Task: estimate the harmonic transition-state theory on RPBE//rev-vdW-DF2 result for the elementary step CFCO* + * → CF* + CO* on Ru(0001).
Answer: log₁₀ of the forward rate constant k_f (s⁻¹) at 200 °C 11.5, log₁₀ of the forward rate constant k_f (s⁻¹) at 300 °C 11.8, log₁₀ of the forward rate constant k_f (s⁻¹) at 400 °C 12.0 and log10(k_rev/s⁻¹) at 300 °C, per site at unit coverages -2.5

Task: estimate the harmonic transition-state theory on optB88-vdW//rev-vdW-DF2 result for MoCl₅* → MoCl₄* + Cl* on Mo(110) (remark: the same calculation in rev-vdW-DF2 missed its lab check on barriers; the path may rise further; it probably has a faster way to split; only an estimate, as no saddle converged; further bonds break past the saddle).
Answer: log₁₀ of the forward rate constant k_f (s⁻¹) at 200 °C 13.0, log₁₀ of the forward rate constant k_f (s⁻¹) at 300 °C 12.9, log₁₀ of the forward rate constant k_f (s⁻¹) at 400 °C 12.8, log10(k_rev/s⁻¹) at 300 °C, per site at unit coverages 0.6 and log₁₀ of the surface reaction probability per collision from the gas phase at 300 °C 0.0